Calculated properties

* monoclinic ZnAg<sub>2</sub>SiSe<sub>2</sub>S<sub>2</sub> in #5: r²SCAN ΔE<sub>f</sub> -0.55 eV per atom
* triclinic AlPTeSe<sub>3</sub> in #1: HSE (remark: doubtful: it includes the strain energy of another functional's geometry) ΔE<sub>f</sub> -0.38 eV per atom
* trigonal Cd<sub>7</sub>MgTe<sub>8</sub> in #156: rSCAN (remark: doubtful: it includes the strain energy of another functional's geometry) ΔE<sub>f</sub> -0.61 eV per atom
* orthorhombic Pb<sub>4</sub>SeTe<sub>3</sub> in #47: BLYP (remark: doubtful: it includes the strain energy of another functional's geometry) ΔE<sub>f</sub> -0.45 eV per atom
* Sn6SiGe5 in Cm: SCAN+rVV10 (remark: doubtful: it includes the strain energy of another functional's geometry) ΔE<sub>f</sub> 0.06 eV per atom
* trigonal TaW<sub>5</sub>N<sub>6</sub> in #156: GGA-PBEsol ΔE<sub>f</sub> -0.29 eV per atom
* tetragonal IrLaGe<sub>3</sub> in #107: GGA-PBEsol ΔE<sub>f</sub> -0.77 eV per atom
* SrScRu2Ge2 in P4mm: HSE (remark: doubtful: it includes the strain energy of another functional's geometry) ΔE<sub>f</sub> -0.65 eV per atom
* Al4BNP4 in R3m: r²SCAN ΔE<sub>f</sub> -0.55 eV per atom
* hexagonal Bi<sub>2</sub>PtZr<sub>6</sub> in #189: r²SCAN ΔE<sub>f</sub> -0.62 eV per atom
* monoclinic Cd<sub>2</sub>Na<sub>2</sub>SSe<sub>2</sub> in #12: PET-OMAD-S (machine-learned potential) ΔE<sub>f</sub> -0.78 eV per atom
* rhombohedral AuSr<sub>2</sub>As in #166: SCAN (remark: doubtful: it includes the strain energy of another functional's geometry) ΔE<sub>f</sub> -1.09 eV per atom
* tetragonal ZnAgAu<sub>2</sub> in #99: r²SCAN+SOC ΔE<sub>f</sub> -0.09 eV per atom
* tetragonal Ni<sub>2</sub>FeY<sub>3</sub> in #123: GGA-PBEsol ΔE<sub>f</sub> -0.17 eV per atom
* tetragonal SnSi<sub>6</sub>C in #111: HSE ΔE<sub>f</sub> 0.33 eV per atom
* cubic Mg<sub>2</sub>Ca<sub>6</sub>O in #225: DFT-LDA ΔE<sub>f</sub> -0.73 eV per atom
* tetragonal ScK<sub>2</sub>F<sub>5</sub> in #123: r²SCAN+D3(BJ)-ATM ΔE<sub>f</sub> -3.65 eV per atom
* rhombohedral ZnCuNiY in #160: r²SCAN ΔE<sub>f</sub> -0.32 eV per atom
* orthorhombic ZnSr<sub>3</sub>O<sub>4</sub> in #65: DFT-LDA ΔE<sub>f</sub> -2.60 eV per atom
* trigonal Mo<sub>2</sub>Zr<sub>3</sub>TiC<sub>3</sub> in #156: DFT-LDA (remark: doubtful: it includes the strain energy of another functional's geometry) ΔE<sub>f</sub> -0.47 eV per atom
* triclinic Ti<sub>2</sub>Sr<sub>2</sub>Ba<sub>2</sub>Te<sub>7</sub>Se in #1: AM05 (remark: doubtful: it includes the strain energy of another functional's geometry) ΔE<sub>f</sub> -1.26 eV per atom
* LaIr2SiAs in I4mm: AM05 ΔE<sub>f</sub> -0.91 eV per atom
* Ti5WGa2 in I4/mmm: GGA-PBEsol ΔE<sub>f</sub> -0.31 eV per atom
* trigonal VTi<sub>3</sub>Hf<sub>2</sub>N<sub>6</sub> in #164: HSE (remark: doubtful: it includes the strain energy of another functional's geometry) ΔE<sub>f</sub> -1.63 eV per atom